Simulation summary

* COOH adsorbed on Ru(0001) already carrying 9.8 CO adsorbates per square nanometre, surface cell area 1.02 nm²: RPBE//rev-vdW-DF2 (remark: the same calculation in rev-vdW-DF2 missed its lab check on clean surfaces) formation energy relative to H2O(g), CH4(g) and H2(g) 2.64 eV, ΔΔE_ads vs. clean surface (positive = weaker binding) 0.76 eV